First-principles data

| formula | symmetry | theory | result |
|---|---|---|---|
| triclinic C14H14F2N2NiO10S2 | P-1, #2 | r2SCAN+rVV10 | mean Bader charge (F) -0.69 e |
| orthorhombic ZrPdCu2 | Pmmn, #59 | DFT (r2SCAN) | unscreened plasma energy of free electrons 3.88 eV; least unscreened plasma energy over polarisations 3.02 eV; lowest plasmon 13.59 eV; sunlight absorbed by an opaque piece 46 %; daylight through a 10 nm film 25 %; width of hyperbolic range 0.00 eV |